Computed values

DFT (r2SCAN) run on molybdenum interstitial in amorphous Y₂Si₂O₇, charge +2, mean over cells (remark: a learned potential made the glass) finished: Bader charge of Mo (at the start of migration) = 1.42 e, net spin moment (at the start of migration) = 4 μB, distance from Mo to its nearest atom (at the start of migration) = 2.05 Å, strain energy of the glass (at the start of migration) = 3.42 eV
r²SCAN on r²SCAN+rVV10 geometries run on adsorbate-free Ir(111), Mo atom (in Cl4Mo; bonded to 4 Cl, and to 2 Ir of the surface) of the adsorbed product of the step MoCl5 → MoCl4* + Cl*, coverage 0.98 per nm² (remark: the product may have lower forms) finished: Bader charge of Mo (ground state) = 1.58 e, Bader charge of Mo (with the core hole, counting its charge) = 1.20 e, local spin moment of Mo (ground state) = 0.98 μB, local spin moment of Mo (with the core hole) = 1.57 μB, adsorbate's gain of Bader electrons with the core hole (which overstates the charge transfer) = 1.18